DFT results

When complex of one oxygen vacancy and 2 hydrogen atoms near the a-Al₂O₃/a-SiO₂ interface (1.7 Å into the amorphous SiO2 from interface 1) is calculated with HISS (remark: one site in one model; shallow levels aren't counted; the passivant doesn't stay bonded at the defect; includes a wider rearrangement of the stack), the stable charge state q at EF = EV (amorphous Al₂O₃) is 4 e and the q at EF = E_CBM of amorphous Al₂O₃ is 0.00 e.